DFT results

compound, space group, case, theory, remark, result
chalcopyrite AgAlS2, I-42d, "Ru substituting for Al, 1 in 10", r2SCAN+D3(BJ)-ATM, -, net spin moment of the cell 1 μB; largest spin moment on one atom 0.620 μB
wurtzite-stannite copper zinc silicon selenide, -, "niobium-on-silicon substitution, 1 out of 4", vdW-DF2, -, net spin moment of the cell 1 μB; largest spin moment on one atom 0.813 μB
MgLa2GeO6, R-3, "Ta substituting for Mg, 1 in 4", r2SCAN, -, net spin moment of the cell 3 μB; largest spin moment on one atom 1.133 μB
Gd₅Se₂O₁₀Br₃, C2/m, "niobium-on-selenium substitution, 1 out of 4", r2SCAN, -, net spin moment of the cell 71 μB; largest spin moment on one atom 6.933 μB
CsCrP₂S₇, C2, "chlorine-on-sulfur substitution (site 1 of 4), 1 out of 28", r2SCAN+rVV10, -, net spin moment of the cell 11 μB; largest spin moment on one atom 2.843 μB
V₂OF₄, P1̄, "neutral oxygen self-interstitial, 28-atom simulation cell", LDA, -, net spin moment of the cell 14 μB; largest spin moment on one atom 1.913 μB
Pb₂CdTe₃, P3̄m1, "neutral vacant tellurium site (next to 3 Cd and 3 Pb), 24-atom simulation cell", r2SCAN, -, net spin moment of the cell 0.060 μB; largest spin moment on one atom 0.007 μB
TlTaF₆, R3̄, "neutral vacant thallium site, 32-atom simulation cell", N12, doubtful, net spin moment of the cell 0.001 μB; largest spin moment on one atom 0.000 μB
SbTaO₄, Pnna, "tungsten-on-tantalum substitution, 1 out of 8", r2SCAN, -, net spin moment of the cell 1 μB
MgAl2O4, Cmcm, "Nb substituting for Mg, 1 in 10", r2SCAN, -, net spin moment of the cell 1 μB; largest spin moment on one atom 0.598 μB
Al₃B₂N₅, R3m, "neutral vacant nitrogen site (site 2 of 5), 40-atom simulation cell", rMS-RPBEl, doubtful, net spin moment of the cell 0.126 μB; largest spin moment on one atom 0.018 μB
BaYF5, C2/c, "Eu substituting for Y, 1 in 4", PBEsol, -, net spin moment of the cell 6 μB; largest spin moment on one atom 5.948 μB